Simulation summary

With r²SCAN, we obtain for interstitial K at the 90° Shockley partial in elemental silicon (space group Fd$\bar{3}$m) (Burgers vector 1/6⟨112⟩, line along ⟨110⟩, glide plane (111), core structure: glide set, with the single-period reconstruction, one defect per 15.4 Å of line) (remark: this method missed its lab check; the clean core has a lower form, which was corrected for) a defect–dislocation binding energy at E$_{F}$ = E$_{V}$ + 0.08 eV, positive for attraction of 2.91 eV and a defect–dislocation binding energy at E$_{F}$ = E$_{V}$ + 0.59 eV, positive for attraction of 2.86 eV.
With LAK on r2SCAN geometries, we obtain for an O atom (bonded to 1 In and 2 Ga; 3.08 Å from the defect) at an O vacancy (charge +2; the missing O was bonded to 2 Ga and 1 Zn; nearest metals Ga at 1.8 Å, Zn at 1.9 Å, Ga at 2.7 Å, In at 3.1 Å and Zn at 3.1 Å) in a-In–Ga–Zn–O with cation ratio In:Ga:Zn = 1:3:6 (remark: such values missed their lab check; a learned potential made the glass) a ¹⁷O quadrupolar coupling constant C_Q of 3.18 MHz.